Simulation summary

BEEF-vdW predicts that tetragonal LaMn₂In₂B [P4/mmm] has a density of states within about 0.2 eV of the Fermi level of 0.649 states/eV per atom, a spin polarisation near the Fermi level of 35.51 % and a largest spin moment on one atom of 2.688 μB.

DFT-LDA gives cubic Y₄Po₃Te [Pm-3m] a density of states within about 0.2 eV of the Fermi level of 0.649 states/eV per atom.

SCAN gives hexagonal LuTiZr₆ [P-6m2] a density of states within about 0.2 eV of the Fermi level of 0.727 states/eV per atom.

r2SCAN-L predicts that GaAs [P63/mmc] has a density of states within about 0.2 eV of the Fermi level of 0.423 states/eV per atom and a mean Fermi velocity of 7.951 10⁵ m/s.